crystal	symmetry	system	theory	result
Mg4PdCu	I422	-	G₀W₀@r2SCAN	inelastic lifetime τ of 2 eV electrons in the G0W0 approximation 8.2 fs; λ$_{IMFP}$ of electrons at an energy of 2 eV (G0W0) 7.2 nm; λ$_{IMFP}$ of electrons at an energy of 5 eV (G0W0) 1.9 nm; hot-hole lifetime at 2 eV (G0W0) 10.2 fs; inelastic scattering length of holes at 2 eV in the G0W0 approximation 4.8 nm
Ba$_2$Si$_3$	Cmcm, no. 63	-	G₀W₀@r2SCAN	inelastic lifetime τ of 2 eV electrons in the G0W0 approximation 4.3 fs; λ$_{IMFP}$ of electrons at an energy of 2 eV (G0W0) 2.3 nm; λ$_{IMFP}$ of electrons at an energy of 5 eV (G0W0) 0.76 nm; hot-hole lifetime at 2 eV (G0W0) 6.3 fs; inelastic scattering length of holes at 2 eV in the G0W0 approximation 1.6 nm
Nb$_4$SiC$_3$	P6$_3$/mmc, no. 194	-	G₀W₀@r2SCAN	inelastic lifetime τ of 2 eV electrons in the G0W0 approximation 7.3 fs; λ$_{IMFP}$ of electrons at an energy of 2 eV (G0W0) 2.8 nm; λ$_{IMFP}$ of electrons at an energy of 5 eV (G0W0) 0.9 nm; hot-hole lifetime at 2 eV (G0W0) 8.8 fs; inelastic scattering length of holes at 2 eV in the G0W0 approximation 4.3 nm
tetragonal MoSi$_2$	-	-	G₀W₀@r2SCAN	inelastic lifetime τ of 2 eV electrons in the G0W0 approximation 21.7 fs; λ$_{IMFP}$ of electrons at an energy of 2 eV (G0W0) 12.6 nm; λ$_{IMFP}$ of electrons at an energy of 5 eV (G0W0) 3.3 nm; hot-hole lifetime at 2 eV (G0W0) 20.8 fs; inelastic scattering length of holes at 2 eV in the G0W0 approximation 8.1 nm
Mg2ZrSn	P4/mmm	-	G₀W₀@r2SCAN	inelastic lifetime τ of 2 eV electrons in the G0W0 approximation 5.04 fs; λ$_{IMFP}$ of electrons at an energy of 2 eV (G0W0) 2.0 nm; λ$_{IMFP}$ of electrons at an energy of 5 eV (G0W0) 0.9 nm; hot-hole lifetime at 2 eV (G0W0) 6.5 fs; inelastic scattering length of holes at 2 eV in the G0W0 approximation 3.1 nm
Nb$_2$N$_3$	Pnma, no. 62	-	G₀W₀@r2SCAN	inelastic lifetime τ of 2 eV electrons in the G0W0 approximation 6.6 fs; λ$_{IMFP}$ of electrons at an energy of 2 eV (G0W0) 1.7 nm; λ$_{IMFP}$ of electrons at an energy of 5 eV (G0W0) 0.5 nm; hot-hole lifetime at 2 eV (G0W0) 9.1 fs; inelastic scattering length of holes at 2 eV in the G0W0 approximation 2.4 nm
Li$_2$In$_2$Sn	P$\bar{3}$m1, no. 164	-	G₀W₀@r2SCAN	inelastic lifetime τ of 2 eV electrons in the G0W0 approximation 8.9 fs; λ$_{IMFP}$ of electrons at an energy of 2 eV (G0W0) 11.3 nm; λ$_{IMFP}$ of electrons at an energy of 5 eV (G0W0) 2.42 nm; hot-hole lifetime at 2 eV (G0W0) 6.4 fs; inelastic scattering length of holes at 2 eV in the G0W0 approximation 5.9 nm
Ta2S3	P21/m	-	G₀W₀@r2SCAN	inelastic lifetime τ of 2 eV electrons in the G0W0 approximation 5.2 fs; λ$_{IMFP}$ of electrons at an energy of 2 eV (G0W0) 1.7 nm; λ$_{IMFP}$ of electrons at an energy of 5 eV (G0W0) 0.6 nm; hot-hole lifetime at 2 eV (G0W0) 2.9 fs; inelastic scattering length of holes at 2 eV in the G0W0 approximation 0.83 nm
AgIn$_3$	R$\bar{3}$m, no. 166	-	G₀W₀@r2SCAN	inelastic lifetime τ of 2 eV electrons in the G0W0 approximation 13.3 fs; λ$_{IMFP}$ of electrons at an energy of 2 eV (G0W0) 17.6 nm; λ$_{IMFP}$ of electrons at an energy of 5 eV (G0W0) 3.8 nm; hot-hole lifetime at 2 eV (G0W0) 9.8 fs; inelastic scattering length of holes at 2 eV in the G0W0 approximation 10.1 nm
Ni2Si3	P63/mmc	-	G₀W₀@r2SCAN	inelastic lifetime τ of 2 eV electrons in the G0W0 approximation 15.3 fs; λ$_{IMFP}$ of electrons at an energy of 2 eV (G0W0) 10.0 nm; λ$_{IMFP}$ of electrons at an energy of 5 eV (G0W0) 2.79 nm; hot-hole lifetime at 2 eV (G0W0) 13.2 fs; inelastic scattering length of holes at 2 eV in the G0W0 approximation 3.0 nm
SrCaSi$_4$	P$\bar{3}$m1, no. 164	-	G₀W₀@r2SCAN	inelastic lifetime τ of 2 eV electrons in the G0W0 approximation 8.8 fs; λ$_{IMFP}$ of electrons at an energy of 2 eV (G0W0) 4.2 nm; λ$_{IMFP}$ of electrons at an energy of 5 eV (G0W0) 1.1 nm; hot-hole lifetime at 2 eV (G0W0) 6.7 fs; inelastic scattering length of holes at 2 eV in the G0W0 approximation 3.7 nm
Hg$_4$In$_5$Te	C2/m, no. 12	-	G₀W₀@r2SCAN	inelastic lifetime τ of 2 eV electrons in the G0W0 approximation 9.8 fs; λ$_{IMFP}$ of electrons at an energy of 2 eV (G0W0) 9.9 nm; λ$_{IMFP}$ of electrons at an energy of 5 eV (G0W0) 2.2 nm; hot-hole lifetime at 2 eV (G0W0) 9.6 fs; inelastic scattering length of holes at 2 eV in the G0W0 approximation 6.4 nm
Zr$_3$SiN	Cmcm, no. 63	-	G₀W₀@r2SCAN	inelastic lifetime τ of 2 eV electrons in the G0W0 approximation 8.0 fs; λ$_{IMFP}$ of electrons at an energy of 2 eV (G0W0) 3.1 nm; λ$_{IMFP}$ of electrons at an energy of 5 eV (G0W0) 0.5 nm; hot-hole lifetime at 2 eV (G0W0) 5.8 fs; inelastic scattering length of holes at 2 eV in the G0W0 approximation 1.5 nm
YNb$_2$Al$_4$	I4/mmm, no. 139	-	G₀W₀@r2SCAN	inelastic lifetime τ of 2 eV electrons in the G0W0 approximation 7.1 fs; λ$_{IMFP}$ of electrons at an energy of 2 eV (G0W0) 4.0 nm; λ$_{IMFP}$ of electrons at an energy of 5 eV (G0W0) 0.9 nm; hot-hole lifetime at 2 eV (G0W0) 4.0 fs; inelastic scattering length of holes at 2 eV in the G0W0 approximation 1.2 nm
Sc$_3$MgCu$_4$	R$\bar{3}$m, no. 166	-	G₀W₀@r2SCAN	inelastic lifetime τ of 2 eV electrons in the G0W0 approximation 4.7 fs; λ$_{IMFP}$ of electrons at an energy of 2 eV (G0W0) 0.98 nm; λ$_{IMFP}$ of electrons at an energy of 5 eV (G0W0) 0.3 nm; hot-hole lifetime at 2 eV (G0W0) 5.0 fs; inelastic scattering length of holes at 2 eV in the G0W0 approximation 2.4 nm
ZrCoGe$_2$	P4/nmm, no. 129	-	G₀W₀@r2SCAN	inelastic lifetime τ of 2 eV electrons in the G0W0 approximation 8.08 fs; λ$_{IMFP}$ of electrons at an energy of 2 eV (G0W0) 3.4 nm; λ$_{IMFP}$ of electrons at an energy of 5 eV (G0W0) 0.9 nm; hot-hole lifetime at 2 eV (G0W0) 4.5 fs; inelastic scattering length of holes at 2 eV in the G0W0 approximation 0.9 nm
Zr$_5$Si$_2$Sb$_2$	Cmce, no. 64	-	G₀W₀@r2SCAN	inelastic lifetime τ of 2 eV electrons in the G0W0 approximation 6.3 fs; λ$_{IMFP}$ of electrons at an energy of 2 eV (G0W0) 2.0 nm; λ$_{IMFP}$ of electrons at an energy of 5 eV (G0W0) 0.3 nm; hot-hole lifetime at 2 eV (G0W0) 7.6 fs; inelastic scattering length of holes at 2 eV in the G0W0 approximation 1.2 nm
ScHf	P$\bar{6}$m2, no. 187	-	G₀W₀@r2SCAN	inelastic lifetime τ of 2 eV electrons in the G0W0 approximation 4.1 fs; λ$_{IMFP}$ of electrons at an energy of 2 eV (G0W0) 1.1 nm; λ$_{IMFP}$ of electrons at an energy of 5 eV (G0W0) 0.3 nm; hot-hole lifetime at 2 eV (G0W0) 1.9 fs; inelastic scattering length of holes at 2 eV in the G0W0 approximation 0.9 nm
Ni3Cu4Zn	P4mm	start: r²SCAN	G₀W₀@r2SCAN	inelastic lifetime τ of 2 eV electrons in the G0W0 approximation 7.1 fs; λ$_{IMFP}$ of electrons at an energy of 2 eV (G0W0) 8.0 nm; hot-hole lifetime at 2 eV (G0W0) 2.6 fs; inelastic scattering length of holes at 2 eV in the G0W0 approximation 0.3 nm; λ$_{IMFP}$ of electrons at an energy of 5 eV (G0W0) 1.9 nm
GaSnBi	I4mm	-	G₀W₀@r2SCAN	inelastic lifetime τ of 2 eV electrons in the G0W0 approximation 9.2 fs; λ$_{IMFP}$ of electrons at an energy of 2 eV (G0W0) 11.1 nm; λ$_{IMFP}$ of electrons at an energy of 5 eV (G0W0) 2.4 nm; hot-hole lifetime at 2 eV (G0W0) 8.5 fs; inelastic scattering length of holes at 2 eV in the G0W0 approximation 8.7 nm
cubic Laves phase MgCu$_2$	-	-	G₀W₀@r2SCAN	inelastic lifetime τ of 2 eV electrons in the G0W0 approximation 9.8 fs; λ$_{IMFP}$ of electrons at an energy of 2 eV (G0W0) 9.0 nm; λ$_{IMFP}$ of electrons at an energy of 5 eV (G0W0) 2.5 nm; hot-hole lifetime at 2 eV (G0W0) 9.9 fs; inelastic scattering length of holes at 2 eV in the G0W0 approximation 1.7 nm
SrRhBi	Pnma, no. 62	start: r²SCAN	G₀W₀@r2SCAN	inelastic lifetime τ of 2 eV electrons in the G0W0 approximation 8.6 fs; λ$_{IMFP}$ of electrons at an energy of 2 eV (G0W0) 2.7 nm; hot-hole lifetime at 2 eV (G0W0) 2.4 fs; inelastic scattering length of holes at 2 eV in the G0W0 approximation 0.2 nm; λ$_{IMFP}$ of electrons at an energy of 5 eV (G0W0) 0.6 nm
beta-MoB$_2$	-	-	G₀W₀@r2SCAN	inelastic lifetime τ of 2 eV electrons in the G0W0 approximation 9.8 fs; λ$_{IMFP}$ of electrons at an energy of 2 eV (G0W0) 4.2 nm; λ$_{IMFP}$ of electrons at an energy of 5 eV (G0W0) 1.5 nm; hot-hole lifetime at 2 eV (G0W0) 12.3 fs; inelastic scattering length of holes at 2 eV in the G0W0 approximation 4.2 nm
Li$_2$Pd$_2$Ge	R$\bar{3}$m, no. 166	-	G₀W₀@r2SCAN	inelastic lifetime τ of 2 eV electrons in the G0W0 approximation 6.9 fs; λ$_{IMFP}$ of electrons at an energy of 2 eV (G0W0) 7.1 nm; λ$_{IMFP}$ of electrons at an energy of 5 eV (G0W0) 1.4 nm; hot-hole lifetime at 2 eV (G0W0) 9.0 fs; inelastic scattering length of holes at 2 eV in the G0W0 approximation 2.2 nm